Computed values

| crystal | case | theory | remark | result |
|---|---|---|---|---|
| reduced-density amorphous InGaZnO4 (ρ = 4.75 g cm⁻³) | 12 non-hydroxyl O atoms (those within 4 Å of the defect) at interstitial H (charge -1; as a hydroxyl; nearest metals In at 2.7 Å, In at 2.8 Å, In at 2.8 Å, Ga at 2.8 Å and Ga at 2.9 Å) | r2SCAN | not checked against measurements; a learned potential made the glass; it may ionize in a larger cell; metals trap two of the electrons, and in HSE06 such forms are almost never as stable as charge +1; includes a lasting rearrangement of the glass; without the cell's charged background, about 0.2 eV higher per unit of positive charge | mean initial-state O 1s binding-energy shift (relative to the same atoms without the defect) 0.04 eV |
| step in which adsorbed MoO2(CH3)Cl and adsorbed H react to give adsorbed MoO2Cl and adsorbed CH4 on Mo(321) | - | RPBE//rev-vdW-DF2 | the saddle is only one stage's, and another may be higher; DFT didn't follow the whole path | activation barrier from the separately adsorbed reactants 1.22 eV |
| alpha-Si3N4 | Mn interstitial | DD-RSH-CAM | - | distance from the Mn atom to its nearest neighbour, N (charge +2) 2.23 Å; distance from the Mn atom to its nearest neighbour, N (charge +1) 2.38 Å; distance from the Mn atom to its nearest neighbour, Si (charge -1) 2.43 Å; distance from the Mn atom to its nearest neighbour, Si (charge -2) 2.41 Å; distance from the Mn atom to its nearest neighbour, N (charge -3) 2.44 Å; distance from the Mn atom to its nearest neighbour, N (charge -4) 2.17 Å |
| gaseous [CuF]2 | name: copper monofluoride dimer | binary-encounter-Bethe (BEB) theory on Hartree-Fock orbitals with an ωB97M-V threshold | not checked against measurements; its ionization threshold is unsure; Hartree-Fock's electronic state may differ from DFT's | peak total electron-impact ionization cross section 8.21 Å²; electron energy at the peak of the ionization cross section 140 eV |
| TiN(100) (clean surface) | C atom (bonded to H, C and S, and to Ti of the surface; one of 2 alike) of intact adsorbed thiophene, coverage 0.86 per nm² | PBEsol ΔSCF on r²SCAN+rVV10 geometries | its lab check passed, but had no case like this | core-level C 1s binding energy (from the Fermi level, calibrated to one measured line) 284.29 eV |
| C dangling bond (backed by three Si, a C adatom over a second-layer C) with added F near the interface of SiO2 on the polar faces of 4H-SiC | 0.4 Å into the amorphous SiO2 from interface 1, the Si face, (0001), of 4H-SiC against SiO2 | HISS | one site in one model; shallow levels aren't counted; a lower structure may be missing | stable charge across the gap of 4H-SiC 0.00 e |
| AlN | Al-site P, neutral, averaged over directions | PBEsol (partly with r²SCAN force constants) + T-matrix and Boltzmann transport | the same calculation in r2SCAN missed its lab check | threshold defect concentration (lowering the lattice thermal conductivity at 300 K by 10%) 3.2e+18 cm⁻³; threshold defect concentration (lowering the lattice thermal conductivity at 300 K by 50%) 5.5e+19 cm⁻³ |
| gas-phase dissociation Si(OEt)2⁻ → Si(OEt) + OEt⁻ | - | ωB97M-V//ωB97X-D3(BJ) | not checked against measurements; more diffuse functions might bind the anion more; the ion is at best metastable | dissociation energy at 0 K 2.91 eV |
| amorphous multicomponent oxide with In, Ga and Zn cations in a mole ratio of 1:3:2 | O atom (bonded to 1 In and 2 Ga; 3.82 Å from the defect) at interstitial H (charge +1; as a hydroxyl; nearest metals Ga at 2.4 Å, Ga at 2.5 Å, Ga at 2.5 Å, Ga at 2.7 Å and In at 3.2 Å) | HSE06 on r²SCAN geometries | such values missed their lab check; a learned potential made the glass | quadrupole coupling C_Q of ¹⁷O 5.32 MHz |
| gas-phase reaction BiH2Et → BiH + C2H6 | - | transition-state theory on PBE0-D3(BJ) | not checked against measurements; a structure keeps a stray imaginary mode; the products need a change of spin | log10 of the high-pressure rate constant in s⁻¹ (200 °C) -2.3; log10 of the high-pressure rate constant in s⁻¹ (300 °C) 0.4; log10 of the high-pressure rate constant in s⁻¹ (400 °C) 2.4 |
| 4H-SiC | C-site La, 4H polytype, hexagonal (h) C site, charge -1, La relaxed off the site | PBEsol (partly with r²SCAN force constants) + T-matrix | not checked against measurements; the defect's scattering is probably a little low; a weak resonance can come from the cell's size; from a small supercell, whose images affect the defect strongly | resonant phonon-scattering frequency 3.1 THz |
| CH4 on α-cristobalite SiO2(101) with 4.9 single silanols per nm² | coverage 0.61 per nm², intact | r²SCAN+rVV10 | this method missed its lab check | adsorption energy (negative if bound) -0.17 eV |